Q: What does r²SCAN give for the hafnium sulfide HfS3 in #11?
A: The volume is 21.2 Å^3/atom.

Q: What does PBE0 give for half-Heusler TiPtGe in #216?
A: The formation enthalpy is -1.06 eV/atom.

Q: What does r²SCAN give for Sc3Tl2 intermetallic in #71 (remark: the magnetic order is undecided)?
A: The maximum atomic magnetic moment μ_max is 0.28 μB, the magnetization is 0.00 T, the unsigned degree of spin polarisation at E_F is 0.0 % and the lowest energy among non-FM spin configurations, referenced to FM is -2.5 meV per magnetic atom.

Q: What does DD-r2SCANH with spin-orbit coupling give for Sr2NiH4 in Pnma?
A: The offset of the lowest direct gap above the band gap computed with DD-r²SCANH is 0.16 eV.

Task: estimate the r2SCAN+rVV10 result for the bismuth tin iodide Bi2Sn5I10 in #166.
Answer: ρ_calc 5.55 g cm⁻³, energy above the lowest-energy combination of other phases 13 meV/atom and energy of cohesion 2.62 eV/atom

Q: What does HSE give for Pb2MgF6 in P-3?
A: The calculated bandgap is 6.14 eV.

Task: estimate the GGA-PBE result for Cs2CrSnCl6 in Fm-3m.
Answer: magnetic moment 0.40 μB per atom

Q: What does r²SCAN give for the yttrium nickel boride YNiB4 in #65?
A: The bulk elastic modulus is 203 GPa.